DFT results

Ga monomer on Cu(100) | transition-state theory on r²SCAN+rVV10 (remark: this method missed its lab check on barriers; the prefactor is assumed, and may be tenfold off) | exchange rate per path with a surface atom at 25 °C: 0.15 s⁻¹ | exchange rate per path with a surface atom at 100 °C: 74 s⁻¹ | exchange rate per path with a surface atom at 250 °C: 90000 s⁻¹ | exchange rate per path with a surface atom at 400 °C: 4.6e+06 s⁻¹